DFT results

Task: estimate the PBEsol result for W$_3$MoCu$_2$Al$_{10}$ (#123).
Answer: formation energy per atom -0.17 eV atom⁻¹

Q: What does r2SCAN give for MnTeS$_2$ (#166) (-1% biaxial strain in the (0001) plane) (remark: doubtful)?
A: The volume per atom is 21.7 Å3/atom.

Task: estimate the DD-RSH-CAM result for BaMgSeSO$_8$ (#146) (at 10 GPa).
Answer: computed minimum direct band gap 9.445 eV

Task: estimate the HSE06 result for Sr$_4$ZnCdSn$_4$O$_2$S$_{12}$ (#81).
Answer: electron effective mass 0.26 m₀

Task: estimate the MS-B86bl result for HfTaV$_2$Ge$_2$ (#99).
Answer: computed band gap E$_g$ 0.00 eV

Task: estimate the LDA result for Cs2InH4F (P4/mmm).
Answer: computed band gap E$_g$ 0.77 eV

Task: estimate the PET-OMAD-S (machine-learned potential) result for Ti$_4$TaC$_5$ (#87).
Answer: C$_{44}$ 141.1 GPa, Poisson's ratio from the Hill-averaged bulk and shear moduli 0.230, longitudinal sound velocity v$_l$ (polycrystalline) 8.255 km s⁻¹, isotropic aggregate V$_S$ 4.886 km s⁻¹ and Debye temperature from elastic wave velocities 745.5 K

Task: estimate the r2SCAN result for Rb2MoF6 (P-3m1) (on the lattice of Cs2MoF6).
Answer: net spin moment 0.22 μ_B/atom